{"formula": "Al2O3 with an amorphous structure", "case": "reaction Al-O + H2S → Al-SH + H-O of one molecule with one Al-O bond, attack at Al 5-fold coordinated by O, leaving O 3-fold coordinated by Al at 94° and 131° to the reacting bond, one 1.88 Å bond chosen for low TS and product energies", "xc": "r2SCAN+rVV10", "remark": "this method missed its lab check on reaction energies; a learned potential made the glass; other bonds change too; the search is unsure in glasses with a metal; the attacked bond doesn't fully break", "reaction energy ΔE referenced to the isolated molecule and the bare glass, negative if favorable [eV]": 0.09}
{"formula": "fluorinated m-ZrO2(-111) (18.0 F/nm²) with adsorbed HBr", "case": "intact molecule, surface coverage 0.75 nm^-2", "xc": "ωB97M-V//r2SCAN+rVV10", "remark": "not checked against measurements; the surface is metastable, as it has a lower form", "ΔE_ads (negative means binding) [eV]": -0.39}